According to r2SCAN+rVV10 on rev-vdW-DF2 geometries, an ordered monolayer of the thiol C10H5F17S (R-SH → RS* + ½ H2, R = 1H,1H,2H,2H-perfluorodecyl) on bare Cu(111) surface (3.04 molecules/nm², 1 per cell) (remark: not checked against measurements) has a work function of the uncoated surface of 4.94 eV.